Simulation summary

- Si nitride Si-N bond cleavage by HF₂⁻ (Si(NH₂)F₂-NH₂ cluster, aqueous phase), 3 further explicit waters, etchant at 1 mol/L, associative path: r²SCAN-D4/SMD//B3LYP-D4 (remark: this method missed its lab check; ωB97M-V's Si-N barriers are far below those from measured etch rates) Gibbs energy barrier at 25 °C (largest rise from the reactants or any minimum reached first) 40.3 kJ/mol, log10 of the Eyring rate per bond in s⁻¹ (25 °C, 1 mol/L of etchant) 5.7
- *Al(CH₂CHCH₂)I₂ → *Al(CH₂CHCH₂)I + *I on the Al/Ni-terminated NiAl(110) facet: harmonic transition-state theory on RPBE//rev-vdW-DF2 (remark: a bond is so stretched that an adsorbate may be little more than its pieces) log10 of the forward rate constant in s⁻¹ (200 °C) 10.7, log10 of the forward rate constant in s⁻¹ (300 °C) 10.9, log10 of the forward rate constant in s⁻¹ (400 °C) 11.1
- the gas-phase dissociative electron attachment e⁻ + CoCl2(OMe2) → CoCl2⁻ + Me2O: ωB97M-V//ωB97X-D3(BJ) (remark: not checked against measurements) thermochemical threshold energy at 0 K -1.66 eV
- reaction SiH(OSiH₃)(g) → SiH(g) + SiH₃O(g): ωB97M-V//ωB97X-D3(BJ) (remark: not checked against measurements) bond dissociation energy at 0 K 5.31 eV
- bixbyite indium sesquioxide, In vacancy defect complexed with substitutional Ti on the In site, charge -1, spin 1/2, on the In site with 6 O at a mean 2.18 Å and the In site with 6 O at a mean 2.19 Å, about C1 symmetry, nucleus: Ti with 6 O at 1.82 to 2.22 Å, part of the defect, 5.28 Å from the atom with the most spin: HSE (remark: not checked against measurements; this charge is never the stable one) quadrupole coupling eQVzz/h of ⁴⁷Ti -30.5 MHz, field-gradient asymmetry η 0.77
- bare Si(100), with buckled dimers (p(2×2)) versus dried amorphous SiO2, with strained, exposed Si and 1.4 free OH per nm², initial uptake of AsH3 with no inhibitor, precursor at 10 Pa: transition-state theory on optB88-vdW//r²SCAN+rVV10 (no better than guessing on published processes) (remark: r2SCAN+rVV10 missed its lab check on sticking probabilities; first steps on ideal surfaces, not a film's selectivity; one patch of a glass that a learned potential made; the limits are for a further step that takes 1 s or no time; the slab has a lower form; this approach missed its lab check on selectivity) lower limit of log10 of the uptake rate on bare Si over that on dried SiO2 (500 °C) 4.3, lower limit of log10 of the uptake rate on bare Si over that on dried SiO2 (600 °C) 2.3, upper limit of log10 of the uptake rate on bare Si over that on dried SiO2 (500 °C) 8.1, upper limit of log10 of the uptake rate on bare Si over that on dried SiO2 (600 °C) 8.7
- β-Si₃N₄ (0001) surface with NH₂ and NH densities of 6.0 and 6.0 nm⁻², respectively, reaction N-H* + SiMe3(NEt2) → N-SiMe3* + HNEt2 (first ligand exchange), 1.50 nm² cell: ωB97M-V//r²SCAN+rVV10 with a CCSD(T) cluster correction (remark: r2SCAN+rVV10 missed its lab check on barriers; a higher saddle may lie on the way; the by-product is still bonded) reverse barrier (from the adsorbed products) 0.20 eV
- ZnO (P63mc) with Nb on 6.25% of the Zn sites (2.6×10²¹ cm⁻³), periodic array of neutral dopants, at the undoped r2SCAN lattice, no spin-orbit coupling: r²SCAN (remark: not checked against measurements) magnetic moment per dopant 2.03 μB, magnetic moment on Nb 1.49 μB, magnetic moment on Nb's neighbors 0.10 μB